Compound; Space group; System; Functional; Work function Φ [eV]
Ba2PdAs; P21/m; (001) surface; DFT-r2SCAN; 2.2